Computed values

clean GaAs(001)-c(4×4)β, neutral O atom on As's site, 1.28 nm² cell / HSE06-D3(BJ)//r2SCAN+rVV10 (remark: r2SCAN+rVV10 missed its lab check; includes a rearrangement of the surface) / segregation energy from the eighth atomic layer to the fourth atomic layer (negative if favourable): -0.68 eV